Calculated properties

Crystal & Symmetry & System & Functional & Result & measured \\
\hline
AlPO4 & Cmcm & - & the RPA on formation and cohesion (on PBEsol's orbitals) & ΔEf^RPA -2.77 eV/atom; RPA cohesive energy 5.47 eV/atom & AlPO4 (phase not stated): formation enthalpy = -1733.8 kJ/mol, or -2.9949 eV/atom (single crystal, 298 K) \\
manganese molybdate (MnMoO₄) & Cmmm & - & r2SCAN+U & enthalpy of formation -2.01 eV/atom & MnMoO4 (C2/m): formation enthalpy = -284.8 kcal/mol (298 K, solution calorimetry) \\
PtAu₇In₂ & Amm2 & - & r2SCAN & bulk modulus K 140 GPa & - \\
Mg₃AsP & P3̄m1 & - & r2SCAN & calculated band-gap energy 1.54 eV & - \\
MgReO₃ & R3̄ & - & r2SCAN & net spin moment 0.00 Bohr magnetons per atom & - \\
V₃TeI₇ & Cm & - & r2SCAN+U+rVV10 & calculated min. direct gap 0.66 eV & - \\
huntite-type cerium scandium borate & - & - & PBE & enthalpy of formation -3.01 eV/atom & - \\
bismuth indate (BiInO₃) & Pna2₁ & - & DD-r2SCANH with spin-orbit coupling & Eg^dir − Eg (DD-r2SCANH) 0.10 eV & - \\
MgIrSb & F4̄3m & - & PBE & net spin moment 0.00 Bohr magnetons per atom & - \\
Tl₄WO₅ & I4 & - & r2SCAN & calculated density 9.85 g/cc; formation energy ΔEcp relative to the most competing phases -3 meV/atom; cohesive energy 4.49 eV/atom & - \\
Na₂BiSb & P2₁/c & - & r2SCAN+rVV10 & bulk modulus K 22 GPa & - \\
Bi₂CoFeO₆ & P4mm & - & PBEsol & cell volume per atom 12.7 A^3/atom & - \\
pyrite platinum diphosphide & - & - & r2SCAN+rVV10 & net spin moment 0.00 Bohr magnetons per atom & - \\
MgTa2S4 & Pmma & - & r2SCAN & cell volume per atom 17.9 A^3/atom & - \\
Ti₃MoAl₄ & I4/mmm & - & r2SCAN & calculated density 4.60 g/cc; cohesive energy 4.65 eV/atom; electronic density of states at the Fermi level N(EF) 0.65 per eV per atom & - \\
CoMn3S4 & Pm & - & r2SCAN & cell volume per atom 20.5 A^3/atom & - \\
ScZrIn₂ & P4/mmm & - & r2SCAN & net spin moment 0.14 Bohr magnetons per atom & - \\
pyrite-type ruthenium disulfide & - & - & HSE06 & calculated band-gap energy 1.73 eV & band gap = 1.3 eV (indirect) \\
WRe₃O₈ & P2 & - & r2SCAN & calculated density 11.46 g/cc; cohesive energy 6.20 eV/atom; electronic density of states at the Fermi level N(EF) 0.17 per eV per atom & - \\
Cs₂CuS₂ & I4/mmm & - & r2SCAN & enthalpy of formation -0.85 eV/atom & - \\
MnFeGe2 & P21 & double counting: fixed, kelvin: 600 & PBEsol+DMFT at 600 K with a fixed double counting, paramagnetic & DMFT spectral gap in the paramagnetic state 0.0 eV; local magnetic moment at long times in dynamical mean-field theory 2.1 Bohr magnetons; instantaneous local moment from dynamical mean-field theory 2.70 Bohr magnetons & - \\
MgZn2P2 & P42/nmc & - & HSEsol & calculated band-gap energy 1.81 eV & - \\
SrPbFe₂O₅ & P4/mmm & - & r2SCAN & net spin moment 0.00 Bohr magnetons per atom & - \\
Nd(OH)₃·2H₂O & Pnma & - & r2SCAN+rVV10 & enthalpy of formation -1.62 eV/atom & - \\
LaLu2Y2S5 & I4/mmm & - & r2SCAN & bulk modulus K 99 GPa & - \\
Sr2CoO3Cl & P4/nmm & - & PBE & net spin moment 0.00 Bohr magnetons per atom & - \\
KLaOs₄P₄ & Cmmm & - & r2SCAN+rVV10 & enthalpy of formation -0.64 eV/atom & - \\
La₂ScAlO₆ & Fm3̄m & - & PBE & net spin moment 0.00 Bohr magnetons per atom & - \\
SnNb3S6 & P-6m2 & - & r2SCAN & calculated density 4.76 g/cc; formation energy ΔEcp relative to the most competing phases 60 meV/atom; cohesive energy 5.15 eV/atom; electronic density of states at the Fermi level N(EF) 0.56 per eV per atom & SnNb3S6 (hexagonal, Sn-intercalated NbS2): density = 4.707 g/cm³ (calculated from X-ray cell) \\
ZrBH & R3̄m & - & PBE & bulk modulus K 184 GPa & - \\
Ta₃V₂OsIr₂ & Pmm2 & - & r2SCAN & calculated density 16.37 g/cc; formation energy ΔEcp relative to the most competing phases 71 meV/atom; cohesive energy 7.40 eV/atom; electronic density of states at the Fermi level N(EF) 0.57 per eV per atom & - \\
Mo2O5 & C2/c & - & r2SCAN+U & max. AM spin splitting 0.87 eV; average altermagnetic (AM) splitting of opposite-spin bands 0.276 eV; energy gain of the most stable altermagnetic configuration over the lowest non-altermagnetic one 2.0 meV per magnetic atom & - \\